DFT results

Formula  Symmetry  Case  experiment  Theory  Calculated Eg [eV]
ZrGa2SrO6  R32, rhombohedral  -  -  GGA-PBEsol  3.18
10H-ZnS  -  ε_biax = +1.6% in the (0001) plane, all other strains zero  unstrained ZnS (phase not stated): band gap = 3.8 eV (direct)  TASK  3.65